Computed values

compound & case & theory & remark & change in enthalpy on reaction, ΔH, at 298 K [eV] \\
\hline
reaction 5 Ti(N(CH3)2)2Cl2(g) + 13 SiH3CH3(g) → Ti5Si3(s) + 10 CH3NCH2(g) + 10 SiH3Cl(g) + 3 H2(g) + 13 CH4(g) & - & ωB97M-V with measured sublimation enthalpies and rev-vdW-DF2's formation energy of the solid & this method missed its lab check & 8.40 \\
reaction MoO2(acac)2(g) + 11 N2H4(g) → Mo(s) + 4 HCN(g) + 6 CO(g) + 18 NH3(g) & acac: acetylacetonate & ωB97M(2) with measured sublimation enthalpies & the same calculation in ωB97M-V missed its lab check & -7.73 \\